DFT results

Al(CH3CH(CH2)CH3)3* + CoCl2* → Al(CH3CH(CH2)CH3)3Cl* + CoCl* on the Al/Co-terminated CoAl(110) surface
functional: rev-vdW-DF2
remark: this method missed its lab check; the program warned about an electronic state; only an estimate, as no saddle converged; the top lies below the separated reactants or products
Ea relative to separately adsorbed reactants: -0.05 eV